DFT results

ZnF adsorbed on the Ru (0001) facet; rev-vdW-DF2 (remark: this method missed its lab check); formation energy with Zn(s), HF(g) and H₂(g) as reference states -1.04 eV
F_i in a-InGaZnO₄, site of a twofold-coordinated fluoride anion at charge -1, F–Ga and F–Zn distances of 1.90 and 2.07 Å respectively, Fermi energy at the conduction band edge, with respect to ½F₂; HSE06 (remark: a learned potential made the glass; not checked against measurements; one site in one model); formation energy at charge -1 -2.99 eV